Calculated properties

Se at the As position (Se$_\text{As}$) (site 3 of 5) in Ga$_{3}$Al$_{3}$As$_{5}$Sb in No. 156 (1 out of 15) was studied in PBEsol (remark: doubtful: it includes the strain energy of another functional's geometry), where its substitutional energy equals 0.16 eV.

Within revPBE, P at the N position (P$_\text{N}$) (site 2 of 3) in HfTiNbN$_{3}$ in No. 5 (1 out of 15) (remark: doubtful: it includes the strain energy of another functional's geometry) is found to have a substitutional energy of 3.15 eV.

Within r2SCAN+rVV10, P at the O position (P$_\text{O}$) in Ba$_{2}$OI$_{2}$ in No. 72 (1 out of 10) (remark: doubtful: it includes the strain energy of another functional's geometry) is found to have a substitutional energy of 6.01 eV.

Within LDA, Ga at the Sn position (Ga$_\text{Sn}$) in zinc blende Sn$_{0.5}$Ge$_{0.5}$ (1 out of 16) (remark: doubtful: it includes the strain energy of another functional's geometry) is found to have a substitutional energy of -0.05 eV.

Bi at the Sb position (Bi$_\text{Sb}$) in pyrite-type AuSb$_{2}$ (1 out of 16) was studied in PET-OMat-S (machine-learned potential), where its substitutional energy equals 0.04 eV.

Ge substituting for Al (site 1 of 3) in In2GaAl3N6 in Cm (1 in 9) was studied in MACE-MPA-0 (machine-learned potential), where its substitutional energy equals 2.38 eV.

B at the C position (B$_\text{C}$) (site 2 of 2) in Hf$_{4}$C$_{3}$N in No. 166 (1 out of 12) was studied in PBEsol (remark: doubtful: it includes the strain energy of another functional's geometry), where its substitutional energy equals 1.26 eV.

Hg at the Al position (Hg$_\text{Al}$) in CsAlO$_{2}$ in No. 141 (doped at 1 in 8, biaxially strained by -1% in the (001) plane) was studied in LDA (remark: doubtful: it includes the strain energy of another functional's geometry), where its substitutional energy equals 9.60 eV.

B at the C position (B$_\text{C}$) (site 1 of 2) in ordered Si$_{2.5}$Ge$_{1.5}$C in No. 8 (1 out of 6) was studied in optB88-vdW (remark: doubtful: it includes the strain energy of another functional's geometry), where its substitutional energy equals -1.53 eV.

Within PBEsol, P at the Se position (P$_\text{Se}$) in rock salt PbSe in No. 225 (1 out of 16) is found to have a substitutional energy of 1.79 eV.

Within PW91, S at the As position (S$_\text{As}$) in ordered InP$_{0.5}$As$_{0.5}$ in No. 115 (1 out of 8) (remark: doubtful: it includes the strain energy of another functional's geometry) is found to have a substitutional energy of -0.02 eV.

Ga at the Al position (Ga$_\text{Al}$) in In$_{5}$AlP$_{5}$As in No. 156 (1 out of 4) was studied in PET-OMat-S+D3(BJ) (machine-learned potential), where its substitutional energy equals 0.38 eV.

Within PBEsol, Cl at the S position (Cl$_\text{S}$) (site 2 of 2) in ordered ZnS$_{0.5}$Se$_{0.5}$ in No. 160 (1 out of 8) is found to have a substitutional energy of 1.52 eV.

As at the Si position (As$_\text{Si}$) in PdNiGeSi in No. 31 (1 out of 8) was studied in r2SCAN, where its substitutional energy equals 0.61 eV.

Vanadium at the Nb position in NbW$_{3}$Te$_{8}$ in No. 6 (1 out of 4) was studied in PBE+D3(BJ), where its substitutional energy equals 0.41 eV.

Cl at the S position (Cl$_\text{S}$) (site 2 of 3) in 6H-ZnS (1 out of 18) was studied in r2SCAN+D3(BJ) (remark: doubtful), where its substitutional energy equals 2.21 eV.

Within AM05, Y at the Sr position (Y$_\text{Sr}$) in SrAl$_{4}$ in No. 139 (1 out of 5) (remark: doubtful: it includes the strain energy of another functional's geometry) is found to have a substitutional energy of 0.23 eV.

Within MACE-MPA-0 (machine-learned potential), S substituting for Te (next to 6 Ge) in Sc2Ge2Te5 in P-3m1 (1 in 20) (remark: doubtful: it includes the strain energy of another functional's geometry) is found to have a substitutional energy of -0.14 eV.

Sn substituting for Ga (site 2 of 2) in InGa2Al2As5 in Imm2 (1 in 6) was studied in PBE (remark: doubtful), where its substitutional energy equals 1.18 eV.

Within revPBE, As at the Te position (As$_\text{Te}$) in InBTeF$_{4}$ in No. 216 (1 out of 4) (remark: doubtful: it includes the strain energy of another functional's geometry) is found to have a substitutional energy of 1.36 eV.

Sn at the Si position (Sn$_\text{Si}$) (site 1 of 2) in ordered Ge$_{0.25}$Si$_{0.75}$O$_{2}$ in No. 5 (1 out of 6) was studied in PET-OMat-S (machine-learned potential), where its substitutional energy equals 4.69 eV.

In at the Sn position (In$_\text{Sn}$) in rutile SnO$_{2}$ in No. 136 (1 out of 8) was studied in LDA (remark: doubtful: it includes the strain energy of another functional's geometry), where its substitutional energy equals 2.42 eV.

Within PBE, Zr at the Ti position (Zr$_\text{Ti}$) in TiWCo$_{6}$ in No. 123 (1 out of 4) is found to have a substitutional energy of 0.53 eV.

F substituting for C in HfZrC2 in R-3m (1 in 14) was studied in PBEsol, where its substitutional energy equals -3.01 eV.

Within r2SCAN+D3(BJ), Ge at the As position (Ge$_\text{As}$) (site 1 of 2) in ordered In$_{0.5}$Al$_{0.5}$As$_{0.25}$Sb$_{0.75}$ in No. 6 (1 out of 4) is found to have a substitutional energy of 1.35 eV.

Nb at the Hf position (Nb$_\text{Hf}$) (4-fold site) in Hf$_{3}$Ge$_{2}$ in No. 127 (1 out of 18) was studied in PBEsol (remark: doubtful: it includes the strain energy of another functional's geometry), where its substitutional energy equals 0.18 eV.

Within PBE, Cd at the Li position (Cd$_\text{Li}$) in ordered Na$_{0.5}$Li$_{0.5}$TaO$_{3}$ in No. 146 (1 out of 4) (remark: doubtful: it includes the strain energy of another functional's geometry) is found to have a substitutional energy of 3.40 eV.

Within PBE, Mo at the W position (Mo$_\text{W}$) in WB$_{4}$ in No. 71 (doped at 1 in 6, biaxially strained by +1.5% in the (001) plane) (remark: doubtful: it includes the strain energy of another functional's geometry) is found to have a substitutional energy of -0.26 eV.

Sn at the As position (Sn$_\text{As}$) in Sr$_{2}$CuAsO$_{6}$ in No. 225 (1 out of 4) was studied in r2SCAN (remark: doubtful: it includes the strain energy of another functional's geometry), where its substitutional energy equals 0.20 eV.

Si at the Ge position (Si$_\text{Ge}$) (site 2 of 2) in ordered Hf$_{0.5}$Zr$_{0.5}$GeO$_{4}$ in No. 82 (1 out of 4) was studied in WC (remark: doubtful: it includes the strain energy of another functional's geometry), where its substitutional energy equals -3.23 eV.

Within SevenNet-0+D3(BJ) (machine-learned potential), Cl at the Se position (Cl$_\text{Se}$) (site 4 of 6) in ordered HfS$_{0.25}$Se$_{1.5}$Te$_{0.25}$ in No. 6 (1 out of 12) is found to have a substitutional energy of -0.62 eV.

Within PET-OMat-S (machine-learned potential), Hg at the Al position (Hg$_\text{Al}$) in AlNbO$_{4}$ in No. 60 (1 out of 8) is found to have a substitutional energy of 9.23 eV.